Cu2CdGeSeTe3(0 1 0) (space group Cm), thickness t = 4.3 Å by r²SCAN -> surface energy 0.4 J/m²